Simulation summary

crystal & space group & theory & result \\
\hline
La2ReOs2B5 & C2 & r2SCAN & shortest B–B distance 1.68 angstrom; Os–B nearest-neighbor distance 1.98 angstrom; Re–B nearest-neighbor distance 2.20 angstrom; La–B nearest-neighbor distance 2.73 angstrom \\
Na6Sr3P4S16 & R3m & r2SCAN & in-plane (ab) hole effective mass 14 m_0; c-axis hole effective mass 0.65 m_0 \\
Na3PdCr2S6 & C2/m & r2SCAN shifted to the HSE06 gap & refractive index at 589 nm nearly normal to the ab plane 2.88; principal refractive index at 589 nm (5° from a) 4.06; refractive index along the b axis at 589 nm 4.52 \\
Ca6SiBi2 & P-62m & r2SCAN+rVV10 & partial DOS of Ca 3d states at E_F per eV and Ca atom 0.59; partial DOS of Si 3p states at E_F per eV and Si atom 0.086; partial DOS of Bi 6s states at E_F per eV and Bi atom 0.013; partial DOS of Bi 6p states at E_F per eV and Bi atom 0.088 \\
CaRhAl11 & C2/m & r2SCAN & real dielectric function ε_1(633 nm) -20; imaginary part of the dielectric function at 633 nm 31 \\
Mo3Ga8 & C2/m & HSE06 & calculated energy gap 0.00 eV \\
Fe5Ir & Cmmm & r2SCAN & absorptive part of the interband relative permittivity at 0.5 eV 58; absorptive part of the interband relative permittivity at 0.75 eV 36; absorptive part of the interband relative permittivity at 1 eV 33; absorptive part of the interband relative permittivity at 1.25 eV 28; absorptive part of the interband relative permittivity at 1.5 eV 25; absorptive part of the interband relative permittivity at 2 eV 21 \\
LaTa2O6 & C2/m & r2SCAN & partial DOS of La 5d states at E_F per eV and La atom 0.006; partial DOS of La 4f states at E_F per eV and La atom 0.003; partial DOS of Ta 5d states at E_F per eV and Ta atom 0.21; partial DOS of O 2p states at E_F per eV and O atom 0.020 \\
K2LiIrH6 & P-3m1 & r2SCAN & number of electrons in occupied 3p states per K atom 6.0; mean energy of the filled potassium 3p states measured from the valence band edge -12.67 eV; number of electrons in occupied 5d states per Ir atom 8.2; mean energy of the filled iridium 5d states measured from the valence band edge -1.06 eV; number of electrons in occupied 1s states per H atom 1.3; mean energy of the filled hydrogen 1s states measured from the valence band edge -2.23 eV \\
CrB3 & R-3m & r2SCAN & average Cr Bader charge 1.15 e; average B Bader charge -0.38 e \\
BaCuP2 & Cmcm & r2SCAN & number of electrons in occupied 5p states per Ba atom 6.0; centroid of the occupied Ba 5p PDOS (E_F = 0) -13.24 eV; number of electrons in occupied 3d states per Cu atom 9.7; centroid of the occupied Cu 3d PDOS (E_F = 0) -3.25 eV; number of electrons in occupied 3p states per P atom 4.1; centroid of the occupied P 3p PDOS (E_F = 0) -3.22 eV \\
C12H16FeN2O8 & P-1 & HSE06 & calculated energy gap 2.18 eV \\